Task: estimate the r2SCAN+rVV10 result for Cr(CO)6 adsorbed on bare Ir(111) (coverage 0.98 per nm², intact) (remark: at best metastable, as a reacted form is lower in r2SCAN+rVV10).
Answer: nearest nonbonded approach of adsorbate O to surface Ir 3.10 Å